First-principles data

TiCoSi (P-62m, no. 189) (-0.75% uniaxial deformation along [0001]) was studied in PET-OMat-S (machine-learned potential), where its energy difference ΔE with respect to the unstrained lattice equals 0.371 meV per atom and its uniaxial stress (tension positive) equals -1.211 GPa.
Ag6AlBi (Pmm2, no. 25) (-0.75% uniaxial deformation along [010]) was studied in GGA-PBE, where its N(E) within ~0.2 eV of EF equals 0.289 states/eV per atom.
Within MS2, TiNb2N3 (P-3m1, no. 164) is found to have a N(E) within ~0.2 eV of EF of 0.433 states/eV per atom.
Within optB88-vdW, MgZnO2 (P3m1, no. 156) (biaxially strained by +1% in the (0001) plane) is found to have a cell volume per atom of 12.3 Å^3/atom.